Calculated properties

Compound, System, Functional, Remark, Result
formation of Rh(CO)2* and CH2CHCH2* from Rh(CH2CHCH2)(CO)2* on the (111) facet of Rh already carrying 2.0 CH2CHCH2* per nm², surface cell area 1.01 nm², rev-vdW-DF2, "the layer rearranges into a higher form than its reference, and a lower one may exist; DFT didn't follow the whole path", Rh-C distance in the transition state (breaking bond) 2.12 Å; magnitude of the transition state's imaginary frequency (rigid slab) 111 cm-1; net Bader charge on the adsorbate in the transition state -0.55 e; zero-point correction to the forward barrier -0.10 eV
Ge(111) with one H on every top Ge atom after H→Br exchange of 0.8 per nm², "reaction H(surface) + HBr(g) → Br(surface) + H2(g), 1.25 nm² surface cell", HSE06//r2SCAN+rVV10, r2SCAN+rVV10 missed its lab check on metals, mean reaction energy (from zero up to this coverage) -0.72 eV
"HfCp(NMe2)3 adsorbed on Si0.5Ge0.5(100), with OH on each dimer's Si and H on its Ge, on alternate sides of the row", "not dissociated, surface concentration 0.82E14 cm-2", ωB97M-V//r2SCAN+rVV10, not checked against measurements; one random arrangement of the alloy, adsorption energy (negative if bound) -1.07 eV
WC bicrystal containing the (10-15) twin boundary, -, r2SCAN + Landauer transport, this method missed its lab check on pure metals' clean boundaries; a lower structure may exist, specific resistance 14.9 fΩ m²; mean electron reflection probability 77.8 %; Landauer conductance per area 0.05234 ×10¹⁵ S/m²